Computed values

orthorhombic Rh3Ta4O12 (space group Immm) / r²SCAN / shear modulus 63 GPa / Young modulus 175 GPa
Hf2Zr7TlC8Sb (space group R3m), (0001) surface / r²SCAN / γ_surf 0.1 J/m^2